[rev-vdW-DF2] surface-bound CH3C on the mixed Al/Ru-terminated (110) plane of RuAl, A = 1.01 nm² (remark: not checked against measurements): adlayer formation energy per adsorbate at 1.0/nm², with gaseous CH4 and H2 as reference states = 0.97 eV, adlayer formation energy per adsorbate at 2.0/nm², with gaseous CH4 and H2 as reference states = 0.96 eV, adlayer formation energy per adsorbate at 3.9/nm², with gaseous CH4 and H2 as reference states = 1.05 eV, adlayer formation energy per adsorbate at 5.9/nm², with gaseous CH4 and H2 as reference states = 1.23 eV, adlayer formation energy per adsorbate at 6.9/nm², with gaseous CH4 and H2 as reference states = 1.30 eV, adlayer formation energy per adsorbate at 7.9/nm², with gaseous CH4 and H2 as reference states = 1.35 eV